With HSE06, we obtain for ordered Mg0.2Hg0.8Te [I-4] a calculated smallest direct gap of 0.58 eV, a calculated band gap including spin-orbit coupling of 0.29 eV, a theoretical density of 6.95 g/cm^3 and a signed distance to the hull of all other phases (positive above) of 7 meV per atom.
With r2SCAN+rVV10, we obtain for the Sb4As2Se3 (0001) surface [P-3m1] a specific surface energy of 0.17 J/m^2.
Calculations on Mg3Al4Ir(HPO4)4(PO4)4·8H2O [P1] with HSE06 yield a calculated band-gap energy of 3.52 eV.
Calculations on the Mg(i) defect in Sn3GeO5 [P21] with the study of a defect (r2SCAN, against HSE06's band edges) yield a defect formation energy E_f (E_F at midgap, most favorable chemical potentials) of 2.90 eV and an interstitial formation energy at mid-gap (elemental reference) of -0.48 eV.